Computed values

Y6RuRh5 [Cmmm], (010) surface, 14.3 Å film
functional: HSE
workfunction: 3.45 eV

Pu2Pt2In(100) surface [#127], 3.8 Å slab
functional: optB86b-vdW
remark: not the ground state
magnetic moment per atom: 2.26 μB per atom